Calculated properties

compound & case & theory & remark & core-level O 1s binding-energy shift (relative to the same atom without the defect) [eV] \\
\hline
amorphous InGaZnO$_4$ capped with amorphous SiO$_2$ & O atom (bonded to 2 In at 1.97 to 2.01 Å and 1 Zn at 1.98 Å; 3.7 Å from the defect's centre; 1.0 Å into the amorphous InGaZnO4 from the interface) at an O vacancy with added H (charge +2; spin moment 1 μB; 1.4 Å into the amorphous InGaZnO4 from the interface) in a stack & PBEsol ΔSCF on HSE06 geometries & atoms' shifts narrowly missed their lab check; one small model of the interface; the mean of any spin-split line; includes a wider rearrangement of the stack; atoms move off their sites; the passivant doesn't stay bonded at the defect & 0.29 \\